AlCdCsSb2 [Cmme] by r2SCAN+rVV10 => EFG Vzz (Cs) 2.43 ×10²¹ V/m², EFG asymmetry parameter η at the Cs site 0.54, absolute value of eQV_zz/h at the cesium nucleus 0.202 MHz, highest zero-field quadrupole resonance frequency of the Cs nuclei 0.042 MHz, EFG Vzz (Cd) -30.6 ×10²¹ V/m², EFG asymmetry parameter η at the Cd site 0.10
Sr2Rh2Sn3 [C2/m] by r²SCAN => EFG Vzz (Sr) -7.86 ×10²¹ V/m², EFG asymmetry parameter η at the Sr site 0.36, absolute value of eQV_zz/h at the strontium nucleus 58.0 MHz, highest zero-field quadrupole resonance frequency of the Sr nuclei 9.56 MHz, EFG Vzz (Rh) 3.37 ×10²¹ V/m², EFG asymmetry parameter η at the Rh site 0.56
Ga2IrLi4Rh [P-4m2] by r²SCAN => EFG Vzz (Ga) 1.35 ×10²¹ V/m², EFG asymmetry parameter η at the Ga site 0.91, absolute value of eQV_zz/h at the gallium nucleus 5.57 MHz, highest zero-field quadrupole resonance frequency of the Ga nuclei 3.14 MHz
zircon-type ScVO4 [I41/amd] by r²SCAN => EFG Vzz (Sc) 4.46 ×10²¹ V/m², EFG asymmetry parameter η at the Sc site 0.00, absolute value of eQV_zz/h at the scandium nucleus 23.7 MHz, highest zero-field quadrupole resonance frequency of the Sc nuclei 5.08 MHz, EFG Vzz (V) -3.26 ×10²¹ V/m², EFG asymmetry parameter η at the V site 0.00
Br4InLi [P-42c] by r2SCAN+rVV10 => EFG Vzz (Li) -0.012 ×10²¹ V/m², EFG asymmetry parameter η at the Li site 0.00, absolute value of eQV_zz/h at the lithium nucleus 0.011 MHz, highest zero-field quadrupole resonance frequency of the Li nuclei 0.006 MHz, EFG Vzz (In) 0.37 ×10²¹ V/m², EFG asymmetry parameter η at the In site 0.85
Hf2MnS6Tl2 [C2/m] by r²SCAN => EFG Vzz (Hf) 1.45 ×10²¹ V/m², EFG asymmetry parameter η at the Hf site 0.71, absolute value of eQV_zz/h at the hafnium nucleus 118 MHz, highest zero-field quadrupole resonance frequency of the Hf nuclei 23.9 MHz
CoIn4Y [Cmcm] by r²SCAN => EFG Vzz (Y) 5.12 ×10²¹ V/m², EFG asymmetry parameter η at the Y site 0.12, EFG Vzz (Co) -1.24 ×10²¹ V/m², EFG asymmetry parameter η at the Co site 0.64, absolute value of eQV_zz/h at the cobalt nucleus 12.5 MHz, highest zero-field quadrupole resonance frequency of the Co nuclei 2.57 MHz
CuNi4Sb [C2/m] by r²SCAN => EFG Vzz (Cu) 4.60 ×10²¹ V/m², EFG asymmetry parameter η at the Cu site 0.46, absolute value of eQV_zz/h at the copper nucleus 24.5 MHz, highest zero-field quadrupole resonance frequency of the Cu nuclei 12.7 MHz, EFG Vzz (Sb) 7.36 ×10²¹ V/m², EFG asymmetry parameter η at the Sb site 0.45
Nb2Mn3Ga [C2] by r²SCAN => EFG Vzz (Nb) 2.81 ×10²¹ V/m², EFG asymmetry parameter η at the Nb site 0.86, absolute value of eQV_zz/h at the niobium nucleus 21.7 MHz, highest zero-field quadrupole resonance frequency of the Nb nuclei 3.39 MHz, EFG Vzz (Ga) -2.69 ×10²¹ V/m², EFG asymmetry parameter η at the Ga site 0.15
La3Mg2TaO9 [P21/c] by r²SCAN => EFG Vzz (Ta) -2.69 ×10²¹ V/m², EFG asymmetry parameter η at the Ta site 0.75, absolute value of eQV_zz/h at the tantalum nucleus 206 MHz, highest zero-field quadrupole resonance frequency of the Ta nuclei 41.6 MHz
C8H10CdClN5O2S2 [P21] by r2SCAN+rVV10 => EFG Vzz (Cd) 7.66 ×10²¹ V/m², EFG asymmetry parameter η at the Cd site 0.97, EFG Vzz (Cl) 5.44 ×10²¹ V/m², EFG asymmetry parameter η at the Cl site 0.60, absolute value of eQV_zz/h at the chlorine nucleus 10.7 MHz, highest zero-field quadrupole resonance frequency of the Cl nuclei 5.68 MHz
Br8K6Sr [Fm-3m] by r2SCAN+rVV10 => EFG Vzz (K) 0.40 ×10²¹ V/m², EFG asymmetry parameter η at the K site 0.65, absolute value of eQV_zz/h at the potassium nucleus 0.579 MHz, highest zero-field quadrupole resonance frequency of the K nuclei 0.310 MHz, EFG Vzz (Sr) 0.00 ×10²¹ V/m²